Calculated properties

## BaZn(CO$_{3}$)$_{2}$ [R$\bar{3}$c]
HSE06 results
remark: with a line 88% as strong at 251 cm⁻¹
frequency of the strongest Raman line in HSE06: 115 cm⁻¹

## CaAl$_{2}$SiS$_{6}$ [P4/ncc]
HSE06 results
frequency of the strongest Raman line in HSE06: 407 cm⁻¹
scattering efficiency of the strongest Raman line above 50 cm⁻¹ in HSE06: 432.9 10⁻⁹ per cm and steradian
scattering efficiency of all the Raman lines above 50 cm⁻¹, longitudinal ones aside, in HSE06: 1126.3 10⁻⁹ per cm and steradian
share of the strongest Raman line in the spectrum's area, in HSE06: 38 %
highest vibration at Γ, without the longitudinal shift, in HSE06: 595 cm⁻¹